Calculated properties

Within PBE0-D3(BJ), the gas-phase reaction ReCp(CO)2(OH2) → ReCp(CO)(OH2) + CO is found to have a Re-C internuclear distance to the outgoing ligand in the undissociated reactant of 1.885 Å, a Σ(Wiberg-Mayer bond orders) to the leaving ligand of 1.31, a relaxed bond stiffness (inverse compliance) of the bond being cleaved of 412 N/m, a Σq_Bader over the atoms of the leaving ligand, reactant state of -0.43 e and a vertical bond dissociation energy, electronic energy only of 359 kJ mol⁻¹.
Within PBE0-D3(BJ), the gas-phase reaction ReCp(CO)2(NH3) → ReCp(CO)(NH3) + CO is found to have a Re-C internuclear distance to the outgoing ligand in the undissociated reactant of 1.884 Å, a Σ(Wiberg-Mayer bond orders) to the leaving ligand of 1.31, a relaxed bond stiffness (inverse compliance) of the bond being cleaved of 417 N/m, a Σq_Bader over the atoms of the leaving ligand, reactant state of -0.44 e and a vertical bond dissociation energy, electronic energy only of 361 kJ mol⁻¹.